Formula; Functional; Remark; Electron barrier from the lower sheet into the upper [eV]
MoTeSe/tin disulfide heterobilayer; r2SCAN+rVV10 with HSE06 band edges; -; 0.728
tungsten sulfoselenide/antimony triiodide heterobilayer; r2SCAN+rVV10 with HSE06 band edges; -; 0.035
WTeSe/zirconium diselenide heterobilayer; r2SCAN+rVV10 with HSE06 band edges; -; 0.946
Mo0.75W0.25S2 on PtSeTe; r2SCAN+rVV10 with HSE06 band edges; -; -0.315
HfSeS/molybdenum diselenide heterobilayer; r2SCAN+rVV10 with HSE06 band edges; -; -0.886
germanium monosulfide/WSi2N4 heterobilayer; r2SCAN+rVV10 with HSE06 band edges; -; -0.114
tin diselenide/tungsten ditelluride heterobilayer; r2SCAN+rVV10 with HSE06 band edges; unreliable, as it has next to no gap; -1.146
germanium selenide/tin diselenide heterobilayer; r2SCAN+rVV10 with HSE06 band edges; unreliable, as it has next to no gap; 1.336
gallium(II) sulfide/tin monosulfide heterobilayer; r2SCAN+rVV10 with HSE06 band edges; -; -0.565
Sb2Te2Se/indium monoselenide heterobilayer; r2SCAN+rVV10 with HSE06 band edges; -; -0.411
zirconium disulfide/PtSeTe heterobilayer; r2SCAN+rVV10 with HSE06 band edges; unreliable, as it has next to no gap; -1.016
In2Se3-tet/MoSSe heterobilayer; r2SCAN+rVV10 with HSE06 band edges; -; -0.338